When InAlPBi (space group Pmm2, #25) is calculated with r²SCAN, the calculated band-gap energy is 0.00 eV.
When Zn3HgS4 (space group P3m1, #156) ((10-10) in-plane biaxial strain of -1%) is calculated with PBE0@PBE, the calculated band-gap energy is 2.70 eV.
When InAl2N3 (space group P-3m1, #164) is calculated with GGA-PBE, the volume is 9.9 Å³/atom.
When LiSbCrO4 (space group P4322) is calculated with PBE+U, the formation energy from the elements is -1.99 eV/atom.
When CrBaO2 (space group P4/mmm, #123) ((001) in-plane biaxial strain of -1%) is calculated with GGA-PBEsol, the largest single-site spin moment (m_max) is 2.944 μB.
We ran SevenNet-0 (machine-learned potential) on Ga4Al2P3Bi3 (space group P-4m2) (remark: doubtful: it relaxed to a cell whose proportions differ from the given one's by over 8%) and found that its volume is 26.5 Å³/atom.
We ran GGA-PBE on a two-dimensional crystal of Zr2S2SeTe and found that its electron work function is 4.97 eV.
We ran vdW-DF on TiSnS2Se2 (space group C2/m) (+3% uniaxial strain along [010], other dimensions held) and found that its mean density of states in a window of roughly ±0.2 eV centred on EF is 0.305 states/eV per atom, its total energy per atom referenced to zero strain is 6.222 meV/atom and its uniaxial stress (+ tensile, − compressive) is 2.502 GPa.
We ran LDA on rutile SnO2 and found that its calculated direct band gap is 1.146 eV. In experiments on it, the band gap is 3.7 eV (rutile).
We ran r²SCAN on NbHfPb2O6 (space group R3m, #160) (P = 9 GPa) (remark: doubtful: it includes the strain energy of another functional's geometry) and found that its enthalpy with the P4/mmm phase taken as zero is 7.99 meV/atom.
We ran LDA on SnCoCu2Te4 (space group C2, #5) and found that its mean density of states in a window of roughly ±0.4 eV centred on EF is 0.651 states/eV per atom and its largest single-site spin moment (m_max) is 1.544 μB.
We ran GGA-PBEsol on SnZr2HfO8 (space group C222, #21) and found that its calculated band-gap energy is 4.09 eV.